HSE06 gives the neutral fluorine vacancy (V_F) in RbLiPdF6 (space group P312) (27 atoms per supercell) a calculated largest Eg near the Fermi energy of 3.430 eV, a calculated energy gap between occupied and unoccupied states of 3.430 eV, a total spin magnetic moment of the cell of 1 Bohr magnetons and a largest atomic spin magnetic moment of 0.595 Bohr magnetons.

HSE06 predicts that LiInRh4O8 (space group F-43m) has a calculated largest Eg near the Fermi energy of 2.354 eV and a calculated energy gap between occupied and unoccupied states of 2.354 eV.

r2SCAN-L predicts that SrAg6F8 (space group R-3) has a calculated largest Eg near the Fermi energy of 0.934 eV and a calculated energy gap between occupied and unoccupied states of 0.934 eV.

SCAN0 gives the neutral sulfur vacancy (V_S) (site 1 of 2) in Zn5S2SeTe2 (space group Cm) (30 atoms per supercell) a calculated largest Eg near the Fermi energy of 3.184 eV and a calculated energy gap between occupied and unoccupied states of 3.184 eV.